Calculated properties

Within PBE+U, K2MnP2O7 [P-421m, No. 113] is found to have a net spin moment of 0.00 μB per atom.